Simulation summary

H1 Ni2 (R-3m, rhombohedral), magnetic ordering: ferromagnetic by LDA (remark: doubtful) => near-Fermi-level density of states (DOS, window half-width ≈ 0.4 eV) 0.966 states/eV per atom, near-E_F spin polarization -15.71 %